First-principles data

When rhombohedral Sc2Mg2Ni3 (R-3m) is calculated with r2SCAN meta-GGA, the plasma frequency is 4.12 eV, the rms Fermi velocity is 4.36 ×10⁵ m/s, the resistivity times mean free path is 13.7 ×10⁻¹⁶ Ω m², the lowest plasma frequency is 3.54 eV, the highest plasma frequency is 4.38 eV and the resistivity times mean free path along best axis is 12.2 ×10⁻¹⁶ Ω m². We ran r2SCAN meta-GGA on rhombohedral CaIr12B6 (R-3m) and found that its plasma frequency is 2.83 eV, its rms Fermi velocity is 2.46 ×10⁵ m/s, its resistivity times mean free path is 16.5 ×10⁻¹⁶ Ω m², its lowest plasma frequency is 2.72 eV, its highest plasma frequency is 3.05 eV and its resistivity times mean free path along best axis is 16.4 ×10⁻¹⁶ Ω m². When rhombohedral Bi10Te3 (R-3m) is calculated with r2SCAN+rVV10, the plasma frequency is 1.19 eV, the rms Fermi velocity is 5.64 ×10⁵ m/s, the resistivity times mean free path is 208 ×10⁻¹⁶ Ω m², the lowest plasma frequency is 0.77 eV, the highest plasma frequency is 1.36 eV and the resistivity times mean free path along best axis is 164 ×10⁻¹⁶ Ω m². We ran r2SCAN+rVV10 on Hg4Br (C2/m) and found that its plasma frequency is 4.08 eV, its rms Fermi velocity is 8.68 ×10⁵ m/s, its resistivity times mean free path is 27.6 ×10⁻¹⁶ Ω m², its lowest plasma frequency is 2.76 eV, its highest plasma frequency is 5.63 eV and its resistivity times mean free path along best axis is 15.3 ×10⁻¹⁶ Ω m². We ran r2SCAN meta-GGA on hexagonal LaRhS (P-6m2) and found that its plasma frequency is 1.34 eV, its rms Fermi velocity is 3.96 ×10⁵ m/s, its resistivity times mean free path is 113 ×10⁻¹⁶ Ω m², its lowest plasma frequency is 0.95 eV, its highest plasma frequency is 1.50 eV and its resistivity times mean free path along best axis is 91.5 ×10⁻¹⁶ Ω m². When tetragonal Sc4Mg3Co (P4/mmm) is calculated with r2SCAN meta-GGA, the plasma frequency is 3.51 eV, the rms Fermi velocity is 4.31 ×10⁵ m/s, the resistivity times mean free path is 18.3 ×10⁻¹⁶ Ω m², the lowest plasma frequency is 1.99 eV, the highest plasma frequency is 4.06 eV and the resistivity times mean free path along best axis is 14.3 ×10⁻¹⁶ Ω m². We ran r2SCAN meta-GGA on tetragonal ScPdSn2 (I4/mmm) and found that its plasma frequency is 4.90 eV, its rms Fermi velocity is 6.17 ×10⁵ m/s, its resistivity times mean free path is 13.5 ×10⁻¹⁶ Ω m², its lowest plasma frequency is 4.20 eV, its highest plasma frequency is 5.22 eV and its resistivity times mean free path along best axis is 12.2 ×10⁻¹⁶ Ω m². When orthorhombic Y5In2Si (Pbam) is calculated with r2SCAN meta-GGA, the plasma frequency is 1.82 eV, the rms Fermi velocity is 2.47 ×10⁵ m/s, the resistivity times mean free path is 39.1 ×10⁻¹⁶ Ω m², the lowest plasma frequency is 1.51 eV, the highest plasma frequency is 2.03 eV and the resistivity times mean free path along best axis is 33.9 ×10⁻¹⁶ Ω m². When tetragonal Sr2Pd3CuGe4 (P-4m2) is calculated with r2SCAN meta-GGA, the plasma frequency is 4.74 eV, the rms Fermi velocity is 5.83 ×10⁵ m/s, the resistivity times mean free path is 13.5 ×10⁻¹⁶ Ω m², the lowest plasma frequency is 4.50 eV, the highest plasma frequency is 4.86 eV and the resistivity times mean free path along best axis is 12.0 ×10⁻¹⁶ Ω m². We ran r2SCAN meta-GGA on tetragonal Ti3Pd5 (P4/mmm) and found that its plasma frequency is 3.67 eV, its rms Fermi velocity is 3.74 ×10⁵ m/s, its resistivity times mean free path is 14.4 ×10⁻¹⁶ Ω m², its lowest plasma frequency is 2.51 eV, its highest plasma frequency is 4.13 eV and its resistivity times mean free path along best axis is 11.3 ×10⁻¹⁶ Ω m². We ran r2SCAN meta-GGA on monoclinic Y6Se5S (C2/m) and found that its plasma frequency is 2.48 eV, its rms Fermi velocity is 4.36 ×10⁵ m/s, its resistivity times mean free path is 37.7 ×10⁻¹⁶ Ω m², its lowest plasma frequency is 2.17 eV, its highest plasma frequency is 2.86 eV and its resistivity times mean free path along best axis is 29.6 ×10⁻¹⁶ Ω m². When orthorhombic Ca3Pd2Ag (Cmmm) is calculated with r2SCAN meta-GGA, the plasma frequency is 4.92 eV, the rms Fermi velocity is 8.81 ×10⁵ m/s, the resistivity times mean free path is 18.8 ×10⁻¹⁶ Ω m², the lowest plasma frequency is 4.78 eV, the highest plasma frequency is 5.01 eV and the resistivity times mean free path along best axis is 17.3 ×10⁻¹⁶ Ω m².